crystal  case  method  remark  result
a proton bound to O at the 180° domain wall on (110) in tetragonal PbTiO3  with a and b clamped to SrTiO3, charge +1, defect at (0.5, 0.5, 0) of the non-polar parent's cell, one defect per 91 Å² of wall  LDA on r2SCAN+rVV10 geometries  not checked against measurements; uncorrected for its images' field, which can attract the wall; may not be converged with the cell's length  barrier for the wall to step through the defect (easier direction) 0.065 eV; barrier for the wall to step through the defect (harder direction) 0.069 eV; highest overall climb for the wall to pass the defect (easier direction) 0.544 eV; highest overall climb for the wall to pass the defect (harder direction) 0.544 eV
Sc in place of Zr at the 180° domain wall on (010) in polar orthorhombic (Pca21) ZrO2  with the tetragonal pattern reversed and the polar layers in register, which is locally Pbca, charge -1, defect at (0, 0, 0) of the non-polar parent's cell, one defect per 54 Å² of wall, wall moving with oxygen crossing the cation plane  PBEsol on r2SCAN+rVV10 geometries  not checked against measurements; uncorrected for its images' field, which can attract the wall  barrier for the wall to step through the defect (easier direction) 0.692 eV; barrier for the wall to step through the defect (harder direction) 0.693 eV; highest overall climb for the wall to pass the defect (easier direction) 0.692 eV; highest overall climb for the wall to pass the defect (harder direction) 0.693 eV
Si in place of Ga at the 180° domain wall on (11-20) in wurtzite GaN  the armchair inversion boundary, charge +1, one defect per 114 Å² of wall, wall moving held flat  r2SCAN+rVV10  not checked against measurements; uncorrected for its images' field, which can attract the wall  barrier for the wall to step through the defect (easier direction) 2.807 eV; barrier for the wall to step through the defect (harder direction) 2.807 eV; highest overall climb for the wall to pass the defect (easier direction) 2.807 eV; highest overall climb for the wall to pass the defect (harder direction) 2.807 eV
(11-20) 180° domain wall decorated with an oxygen vacancy in wurtzite ZnO  the armchair inversion boundary, charge 0, one defect per 116 Å² of wall, wall moving held flat  r2SCAN on r2SCAN+rVV10 geometries  not checked against measurements  barrier for the wall to step through the defect (easier direction) 0.941 eV; barrier for the wall to step through the defect (harder direction) 0.941 eV; highest overall climb for the wall to pass the defect (easier direction) 1.070 eV; highest overall climb for the wall to pass the defect (harder direction) 1.070 eV; barrier for the same area of wall without the defect 0.966 eV
V_O at the 180° (010) domain wall in orthorhombic Pca2_1 HfO<sub>2</sub>  with the tetragonal pattern kept and the polar layers in register, at -1% biaxial strain across the polar axis, charge 0, defect at (0.25, 0.75, 0.25) of the non-polar parent's cell, 3-fold O site, one defect per 53 Å² of wall, wall moving with oxygen staying in its cation tetrahedron  HSE06 on r2SCAN+rVV10 geometries  not checked against measurements  barrier for the wall to step through the defect (easier direction) 0.084 eV; barrier for the wall to step through the defect (harder direction) 0.084 eV; highest overall climb for the wall to pass the defect (easier direction) 0.266 eV; highest overall climb for the wall to pass the defect (harder direction) 0.267 eV; barrier for the same area of wall without the defect 0.193 eV
Zr in place of Al at the 180° domain wall on (21-30) in wurtzite AlN  an IDB* with a kink every 2½ cells, whose step moves those kinks, charge +1, one defect per 123 Å² of wall  PBEsol on r2SCAN+rVV10 geometries  not checked against measurements; uncorrected for its images' field, which can attract the wall  barrier for the wall to step through the defect (easier direction) 0.932 eV; barrier for the wall to step through the defect (harder direction) 0.940 eV; highest overall climb for the wall to pass the defect (easier direction) 1.485 eV; highest overall climb for the wall to pass the defect (harder direction) 1.486 eV
Si(Hf) substitutional point defect at the 180° domain wall with (010) wall plane in FE orthorhombic Pca2_1 HfO<sub>2</sub>  with the tetragonal pattern reversed and the polar layers in register, which is locally Pbca, at -2% biaxial strain across the polar axis, charge 0, defect at (0, 0, 0) of the non-polar parent's cell, one defect per 52 Å² of wall, wall moving with oxygen crossing the cation plane  r2SCAN on r2SCAN+rVV10 geometries  not checked against measurements; a lower path may be missing  barrier for the wall to step through the defect (easier direction) 0.365 eV; barrier for the wall to step through the defect (harder direction) 0.765 eV; highest overall climb for the wall to pass the defect (easier direction) 1.114 eV; highest overall climb for the wall to pass the defect (harder direction) 1.129 eV
Fe in place of Zn at the 180° domain wall on (21-30) in wurtzite ZnO  an IDB* with a kink every 2½ cells, whose step moves those kinks, charge +1, one defect per 89 Å² of wall  r2SCAN on r2SCAN+rVV10 geometries  not checked against measurements; uncorrected for its images' field, which can attract the wall  barrier for the wall to step through the defect (easier direction) 0.486 eV; barrier for the wall to step through the defect (harder direction) 0.488 eV; highest overall climb for the wall to pass the defect (easier direction) 0.565 eV; highest overall climb for the wall to pass the defect (harder direction) 0.565 eV
substitutional Gd on the Ga site at the 180° domain wall lying in the (21-30) plane of wurtzite GaN  an IDB* with a kink every 2½ cells, whose step moves those kinks, charge 0, one defect per 87 Å² of wall  r2SCAN on r2SCAN+rVV10 geometries  not checked against measurements  barrier for the wall to step through the defect (easier direction) 0.845 eV; barrier for the wall to step through the defect (harder direction) 0.863 eV; highest overall climb for the wall to pass the defect (easier direction) 1.262 eV; highest overall climb for the wall to pass the defect (harder direction) 1.354 eV; barrier for the same area of wall without the defect 1.135 eV